Computed values

When Sr₃Sc₂Cu₂O₅Se₂ in I4/mmm is calculated with DFT (r2SCAN), the energy of formation is -2.6 eV/atom.
We ran SevenNet-0 (machine-learned potential) on CdBe₆S₇ in R3m and found that its energy of formation is -0.9 eV/atom.
We ran DFT (r2SCAN) on YTi₂Ge₂ in I4/mmm and found that its energy of formation is -0.8 eV/atom.
When Fr2CsK3I6 in C2/m is calculated with PET-MAD-S 1.6+D3(BJ) (machine-learned potential), the energy of formation is -1.9 eV/atom.
When ZrSn2 in Cmcm is calculated with MACE-MPA-0 (machine-learned potential), the energy of formation is -0.4 eV/atom.
We ran OFR2 on Hf₃MoN₄ in Pmm2 (remark: doubtful: it includes the strain energy of another functional's geometry) and found that its energy of formation is -1.6 eV/atom.
When Ca4SnAs in P4/mmm is calculated with BEEF-vdW, the energy of formation is -0.7 eV/atom.
We ran SCAN+rVV10 on TaIr2B4 in Immm (remark: doubtful: it includes the strain energy of another functional's geometry) and found that its energy of formation is -0.4 eV/atom.
We ran DFT (PBEsol) on CoPtCu in P4/nmm and found that its energy of formation is -0.1 eV/atom.
When LiAg2AlF6 in Fm-3m is calculated with PET-MAD-S 1.6 (machine-learned potential), the energy of formation is -2.7 eV/atom.
We ran DFT (LDA) on ZrPbPtS6 in P3m1 (remark: doubtful: it includes the strain energy of another functional's geometry) and found that its energy of formation is -0.8 eV/atom.
When Sc₂PC in R3̄m is calculated with hybrid DFT (HSE06), the energy of formation is -0.9 eV/atom.
When YMoN₃ in Cmcm is calculated with hybrid DFT (HSE06), the energy of formation is -0.9 eV/atom.
When BaAlGaSiSe₆ in P1 is calculated with DFT (PBEsol), the energy of formation is -0.9 eV/atom.
When Cu₂ZnGeTe₂Se₂ in P1 is calculated with DFT (r2SCAN), the energy of formation is -0.3 eV/atom.
We ran hybrid DFT (HSE06) on In5As4Sb in I-4m2 and found that its energy of formation is -0.3 eV/atom.